A surface Zn atom (bonded to 3 O, and to F of the adsorbate; 1.5 Å below the adsorbate-free surface's top heavy atom) beside intact adsorbed BF3 on hydroxylated (0001) surface of wurtzite ZnO with 5.6 bridging OH groups per nm² (surface concentration Γ = 0.92 nm⁻²) was studied in r²SCAN ΔSCF on r²SCAN+rVV10 geometries (remark: its lab check passed, but had no case like this; the slab has an unscreened polarization field; a bond of the surface opens), where its core-hole screening contribution to the Zn 2p3/2 BE shift relative to the substrate signal equals 0.26 eV.